HSE06 hybrid DFT predicts that rock-salt NbC (+2.25% [111] uniaxial strain) (remark: without LO-TO splitting) has a maximum zone-center phonon frequency (no LO-TO splitting) of 534 cm-1. Experiment gives unstrained NbC (Fm-3m) a zone-centre TO phonon of 17 THz (zone-centre optical mode, TO and LO not distinguished).